Simulation summary

compound & system & method & remark & result \\
\hline
amorphous mixed oxide of indium, gallium and zinc in the atomic proportions 5:1:6 & O atom (neighbours In at 2.16 Å (which has 5 O), In at 2.19 Å (6 O), In at 2.25 Å (6 O), In at 2.26 Å (6 O)), undefected host, quenched structure no. 6, broadening width 1 eV, energies corrected to reproduce the experimental peak in ZnO & r²SCAN with a full core hole & not checked against measurements; a learned potential made the glass & σ$_{peak}$ (O K-edge absorption, 1st of 2 peaks) 1.07 Mb; O K-edge absorption cross section at the 2nd of 2 peaks 1.14 Mb \\
amorphous In-Ga-Zn oxide (In:Ga:Zn = 2:3:1) & O atom (bonded to 1 In and 2 Ga; 2.81 Å from the defect) at an O vacancy holding one H (charge +1; as H on metal; the missing O was bonded to 1 In, 2 Ga and 1 Zn; nearest metals Ga at 2.0 Å, Zn at 2.1 Å, In at 2.3 Å, Ga at 2.4 Å and Ga at 3.4 Å) & LAK on r²SCAN geometries & such values missed their lab check; a learned potential made the glass; includes a lasting rearrangement of the glass & ¹⁷O QCC (C_Q) 5.25 MHz \\